Simulation summary

r2SCAN gives Cu2Mn3Se4 (space group Pna21) a largest altermagnetic splitting of 0.14 eV, a mean altermagnetic splitting of 0.018 eV and a lead of the best altermagnetic order over the best other of 11.5 meV per magnetic atom.

r2SCAN gives GeTcO4 (space group I41md) a largest altermagnetic splitting of 0.80 eV, a mean altermagnetic splitting of 0.162 eV and a lead of the best altermagnetic order over the best other of 21.4 meV per magnetic atom.

r2SCAN+U+rVV10 predicts that CsAgCuF5 (space group C2/c) has a largest altermagnetic splitting of 0.25 eV, a mean altermagnetic splitting of 0.055 eV and a lead of the best altermagnetic order over the best other of 3.3 meV per magnetic atom.

r2SCAN+U predicts that trirutile LiFe2F6 (space group P42nm) has a largest altermagnetic splitting of 0.02 eV, a mean altermagnetic splitting of 0.007 eV and a lead of the best altermagnetic order over the best other of 2.6 meV per magnetic atom.

r2SCAN predicts that TbFeO3 (space group Pnma) has a largest altermagnetic splitting of 0.10 eV, a mean altermagnetic splitting of 0.018 eV and a lead of the best altermagnetic order over the best other of 36.5 meV per magnetic atom.

r2SCAN+U predicts that barium cuprate (BaCuO2) (space group Pnma) has a largest altermagnetic splitting of 0.06 eV, a mean altermagnetic splitting of 0.006 eV and a lead of the best altermagnetic order over the best other of 1.0 meV per magnetic atom.

r2SCAN+U predicts that Rh2O3(II)-type diiron trioxide has a largest altermagnetic splitting of 0.27 eV, a mean altermagnetic splitting of 0.047 eV and a lead of the best altermagnetic order over the best other of 32.2 meV per magnetic atom.

r2SCAN+U predicts that NiTeO4 (space group Pnc2) has a largest altermagnetic splitting of 0.22 eV, a mean altermagnetic splitting of 0.034 eV and a lead of the best altermagnetic order over the best other of 1.5 meV per magnetic atom.

r2SCAN+U gives dimanganese silicate (Mn2SiO4) (space group I-42d) a largest altermagnetic splitting of 0.29 eV, a mean altermagnetic splitting of 0.026 eV and a lead of the best altermagnetic order over the best other of 10.0 meV per magnetic atom.

r2SCAN+U gives NiUO4 (space group I41md) a largest altermagnetic splitting of 0.40 eV, a mean altermagnetic splitting of 0.058 eV and a lead of the best altermagnetic order over the best other of 0.4 meV per magnetic atom.

r2SCAN+U gives iron(III) titanate (Fe2TiO5) (space group C2) a largest altermagnetic splitting of 0.24 eV, a mean altermagnetic splitting of 0.053 eV and a lead of the best altermagnetic order over the best other of 5.8 meV per magnetic atom.

r2SCAN predicts that ammonium trifluorocuprate(II) (NH4CuF3) (space group Pna21) has a largest altermagnetic splitting of 0.02 eV, a mean altermagnetic splitting of 0.002 eV and a lead of the best altermagnetic order over the best other of 8.6 meV per magnetic atom.